Al6CuNiPt2 (P3m1) | optB88-vdW | density of states within about 0.2 eV of the Fermi energy 0.197 states/eV per atom
CuInNi2Sn4 (P-3m1) | DFT (PBEsol) | density of states within about 0.2 eV of the Fermi energy 0.420 states/eV per atom | Hill-averaged shear modulus GH 40.28 GPa | modulus of elasticity (Hill average) 105.0 GPa | elastic stiffness coefficient c11 139.2 GPa | elastic stiffness coefficient c12 70.15 GPa | elastic stiffness coefficient c13 56.54 GPa
CoCu2Pt2 (P-3m1), +2.4% uniaxial strain along [0001], other dimensions held | OFR2 | density of states within about 0.2 eV of the Fermi energy 0.767 states/eV per atom | spin polarization around the Fermi energy -52.64 % | maximum site-projected spin moment 1.934 μ_B
AlO6RuSr2 (Fm-3m), +1% biaxial strain in the (001) plane | DFT-LDA (remark: not the ground state) | density of states within about 0.2 eV of the Fermi energy 0.534 states/eV per atom | spin polarization around the Fermi energy -3.23 % | maximum site-projected spin moment 0.903 μ_B
AgAuPt6 (P4/mmm), +3% biaxial strain in the (001) plane, other dimensions held | TPSS | density of states within about 0.2 eV of the Fermi energy 0.994 states/eV per atom
Cu2O5Pb3 (Immm) | r2SCAN meta-GGA | density of states within about 0.2 eV of the Fermi energy 0.230 states/eV per atom
AgAlNi2Te4 (I-42m), on the lattice of AgZn2AlTe4 | r2SCAN meta-GGA | density of states within about 0.2 eV of the Fermi energy 0.799 states/eV per atom | Hill-averaged shear modulus GH 15.10 GPa | modulus of elasticity (Hill average) 39.32 GPa | elastic stiffness coefficient c11 47.56 GPa | elastic stiffness coefficient c12 23.88 GPa | elastic stiffness coefficient c13 27.64 GPa
MnS2 (P-3m1), +3.6% biaxial strain in the (0001) plane | HSE06 hybrid DFT | density of states within about 0.2 eV of the Fermi energy 0.131 states/eV per atom | spin polarization around the Fermi energy 99.08 % | maximum site-projected spin moment 3.567 μ_B; vs measured: unstrained MnS2 (pyrite, Pa-3): ordered moment 5 μB (for Mn)
OTi2Zr2 (P4/mmm) | OFR2 | density of states within about 0.2 eV of the Fermi energy 1.049 states/eV per atom
LaBiS (P4/nmm), -1.6% biaxial strain in the (001) plane | HSE06 hybrid DFT (remark: doubtful: the k-mesh, or the interpolation on it, may be too coarse) | density of states within about 0.2 eV of the Fermi energy 0.081 states/eV per atom
Ni2SbSn (P-6m2), +2.25% biaxial strain in the (11-20) plane, other dimensions held | MS1 | density of states within about 0.2 eV of the Fermi energy 0.501 states/eV per atom | Fermi velocity averaged over the Fermi surface 6.512 10⁵ m/s | strain energy 14.04 meV atom⁻¹ | avg. in-plane stress (+ = tension) 5.893 GPa
ordered Ba0.5Sr0.5PtSn3 (Amm2) | TM (remark: doubtful) | density of states within about 0.2 eV of the Fermi energy 0.412 states/eV per atom
Nb5Pd (Cmmm) | WC | density of states within about 0.2 eV of the Fermi energy 0.855 states/eV per atom
AuF6Rb2Tl (Fm-3m), on the lattice of Rb2AgTlF6 | MN15-L | density of states within about 0.2 eV of the Fermi energy 0.241 states/eV per atom
Ni3Cu3Ga2 (Pmmm) | DFT-LDA | density of states within about 0.2 eV of the Fermi energy 0.357 states/eV per atom
BDyPRu2 (Cmcm), -1.5% biaxial strain in the (001) plane | HSE06 hybrid DFT | density of states within about 0.2 eV of the Fermi energy 0.332 states/eV per atom | spin polarization around the Fermi energy -0.43 % | maximum site-projected spin moment 5.020 μ_B | strain energy 10.02 meV atom⁻¹ | avg. in-plane stress (+ = tension) -5.526 GPa